Au2Cs2Se3 (C2/c) | r2SCAN+rVV10 | energy separation between the two highest valence bands 0.12 eV
Pb2Ba3Cl10 (R-3m) | r2SCAN+rVV10 | energy separation between the two highest valence bands 0.20 eV
KBr4 (P-1) | r2SCAN+rVV10 | energy separation between the two highest valence bands 0.01 eV
PdCs3H5 (P4/mbm) | r2SCAN | energy separation between the two highest valence bands 0.78 eV
AgPdI3O9 (P-1) | r2SCAN | energy separation between the two highest valence bands 0.00 eV
Ba3In(BO3)3 (R-3) | r2SCAN | energy separation between the two highest valence bands 0.00 eV
Cd2KIO6 (R3) | r2SCAN | energy separation between the two highest valence bands 0.00 eV
LaCaBaSbO6 (P-1) | r2SCAN | energy separation between the two highest valence bands 0.00 eV
AuAgY2O4 (P-6m2) | r2SCAN | energy separation between the two highest valence bands 0.40 eV
C14H6AgN7O3 (Cm) | r2SCAN+rVV10 | energy separation between the two highest valence bands 0.37 eV
Ca6AsN2Br3 (C2/m) | r2SCAN | energy separation between the two highest valence bands 0.02 eV
V2ZnO6 (Amm2) | r2SCAN | energy separation between the two highest valence bands 0.35 eV
C18H20Cd2N10O12 (P-1) | r2SCAN+rVV10 | energy separation between the two highest valence bands 0.05 eV
Dy(SO4)F (Pnma) | r2SCAN | energy separation between the two highest valence bands 0.03 eV
Mg3PN (Pm-3m) | r2SCAN | energy separation between the two highest valence bands 0.00 eV
CsZn2(BO3)Cl2 (R32) | r2SCAN | energy separation between the two highest valence bands 0.37 eV
Al2Ga2GeO8 (C2/m) | r2SCAN | energy separation between the two highest valence bands 0.29 eV
GaInMgTe4 (I-4) | r2SCAN+rVV10 | energy separation between the two highest valence bands 0.00 eV
TaCs3Te4 (I-43m) | r2SCAN+rVV10 | energy separation between the two highest valence bands 0.00 eV
Ho5O4(TeO3)2Cl3 (C2/m) | r2SCAN | energy separation between the two highest valence bands 0.01 eV
CsRb2Ag3Sb2 (R-3m) | r2SCAN+rVV10 | energy separation between the two highest valence bands 0.17 eV
BiAlP2O8 (C2/m) | r2SCAN | energy separation between the two highest valence bands 0.01 eV
Sn4Sr3BaO12 (Pm) | r2SCAN | energy separation between the two highest valence bands 0.01 eV
Cu2NaK3P2 (Pm) | r2SCAN | energy separation between the two highest valence bands 0.15 eV
HfCsSe2F (P2_1/m) | r2SCAN+rVV10 | energy separation between the two highest valence bands 0.08 eV
In5TlBr6 (C2/m) | r2SCAN+rVV10 | energy separation between the two highest valence bands 0.68 eV
BiLiNa2Cl6 (R3) | r2SCAN+rVV10 | energy separation between the two highest valence bands 0.56 eV
CaB3O6H (Pna2_1) | r2SCAN | energy separation between the two highest valence bands 0.00 eV
InTl2SbCl6 (R3) | r2SCAN+rVV10 | energy separation between the two highest valence bands 1.15 eV
RbTlCaF4 (I4mm) | r2SCAN | energy separation between the two highest valence bands 1.13 eV
SbF3 (P4/nmm) | r2SCAN+rVV10 | energy separation between the two highest valence bands 2.72 eV
C7H10N2 (P2_1/c) | r2SCAN+rVV10 | energy separation between the two highest valence bands 0.00 eV